With PBEsol+DMFT, we obtain for Ir4Mn in C2/m (at 2 GPa) a largest persistent d-electron local moment in the paramagnet of 2.359 μ_B and a max. d-shell μ_inst of 2.929 μ_B. With PBEsol+DMFT, we obtain for the niobium arsenide Nb3As2 in No. 83 a largest persistent d-electron local moment in the paramagnet of 0.215 μ_B, a max. d-shell μ_inst of 1.766 μ_B and a m*/m_band of 1.131.